DFT results

* wurtzite GaN [P63mc], Li on the Ga site next to Fe on the Ga site, charge 0, spin 5/2, about C1 symmetry, nucleus: Ga with 4 N at 1.93 to 1.95 Å, 4.51 Å from the atom with the most spin: DD-PBE0 on HSE06 geometries (remark: the ground state is unsure; may be spin-contaminated) quadrupole coupling eQVzz/h of ⁶⁹Ga 13.2 MHz, net spin on the atom (in its Voronoi cell) -0.004 electrons
* β-Ga2O3, Te on the O site, charge +1, spin 1/2, on the O site with 3 Ga at a mean 1.91 Å, about Cs symmetry, nucleus: Ga with 5 O at 1.90 to 2.14 Å and 1 Te at 2.53 Å, 2.53 Å from the atom with the most spin, mean of 2 alike: HSE06 (remark: this charge is never the stable one) quadrupole coupling eQVzz/h of ⁶⁹Ga -20.3 MHz, field-gradient asymmetry η 0.43, net spin on the atom (in its Voronoi cell) 0.018 electrons, net s spin on the atom (in its PAW sphere) 0.002 electrons, net p spin on the atom (in its PAW sphere) 0.003 electrons, net d spin on the atom (in its PAW sphere) 0.004 electrons